Simulation summary

formula  symmetry  system  functional  remark  result
amorphous SiO2 with 4.1 OH per nm²  -  band of the umbrella of CH3 bonded to Si (mixed with the rock of CH3 bonded to N; 2 modes per cell) at the reacting site before the step O-H* + O-SiMe2(NMe2)* → (O)2SiMe2* + HNMe2 (earlier: SiMe2(NMe2)2 binds at O-H and loses NMe2 as HNMe2), 1.5 nm² cell  PBEsol  not checked against measurements; one small patch, and a learned potential made the glass; rough, from few k-points  infrared band strength per cell, summed over the two in-plane axes 70 km/mol
gaseous CH4  -  name: methane  ωB97M-V without VV10//ωB97X-D3(BJ)  -  dipole moment 0.00 D; static electronic polarizability (αxx + αyy + αzz)/3 2.50 Å^3
an isolated pair of neutral Si and Co atoms  -  lowest electronic state found, spin-unrestricted  scalar-relativistic r2SCAN  -  net unpaired electron count at an internuclear distance of 0.2 Å 1; net unpaired electron count at an internuclear distance of 0.25 Å 1; net unpaired electron count at an internuclear distance of 0.3 Å 1; net unpaired electron count at an internuclear distance of 0.35 Å 1; net unpaired electron count at an internuclear distance of 0.4 Å 1; net unpaired electron count at an internuclear distance of 0.45 Å 3
Re  P63/mmc  vacancy-mediated W diffusion, substitutional on the Re site, paired with V_Re  r2SCAN  this method missed its lab check on differences between solutes  diffusion activation energy at the equilibrium vacancy concentration 4.81 eV; activation energy of diffusion at a fixed vacancy concentration 1.56 eV
fourth intermediate in the aqueous cleavage of the Si-N bond of Si(NH2)3-NH2 (a cluster model of silicon nitride) by water (helped by H2PO4⁻)  -  3 further explicit waters, etchant at 1 mol/L, associative path; at this point: adduct  B3LYP-D4/C-PCM  -  distance between the central Si and the leaving N 1.791 Å
(10-10) surface of AlN with one NH2 group bonded to each outermost aluminum and one hydrogen atom to each outermost nitrogen  -  band of the antisymmetric C-H stretch of CH3 bonded to N (the higher in wavenumber of 2 such; 3 modes per cell) at the reacting site after the step N-H* + Hf(NMe2)4 → N-Hf(NMe2)3* + HNMe2, 0.9 nm² supercell  rev-vdW-DF2  the product may have lower forms  intensity-weighted band center in the harmonic approximation 2957 cm⁻¹
thermal Rh ALD on Rh(111) using sequential pulses of Rh(EtCp)(chd), O2 and NH3  -  doses: 10 Pa for 2 s then 100 Pa for 10 s then 100 Pa for 10 s, with 5 s purges, chd: 1,3-cyclohexadiene  a mean-field microkinetic model on r2SCAN+rVV10//rev-vdW-DF2 (worse than guessing on published processes)  this model missed its lab check; depends on steps whose barriers are unknown; the model has no sink for the precursor's carbon, so any that stays limits growth; no sign that the precursor is stable; the slab's lower magnetic state isn't used  atomic layer deposition window, upper temperature (scanned 50–400 °C) 400 °C
H3PO4-mediated Si–N bond hydrolysis in Si(CH2SiH3)(OH)2–NHSiH3 (SiCN cluster model) in water  -  with 3 extra explicit water molecules and 1 M etchant, via an associative route  ωB97M-V/SMD//B3LYP-D4  this method missed its lab check  electronic energy of the exit-channel complex relative to the separated-reactant asymptote -105.1 kJ/mol